Calculated properties

r2SCAN+rVV10 gives a Zn atom (in CH3Zn; bonded to C, and to 3 Mo of the surface) of reacted ZnMe2 (split into CH3Zn (on Mo) and CH3 (on Mo)) on bare Mo(110) (coverage 0.89 per nm²) (remark: other products may be lower) a bond length Zn-C of 1.95 Å, a shortest bond length Zn-Mo (to the surface) of 2.72 Å, a longest bond length Zn-Mo (to the surface) of 2.89 Å and a height above the adsorbate-free surface's top heavy atom of 2.2 Å.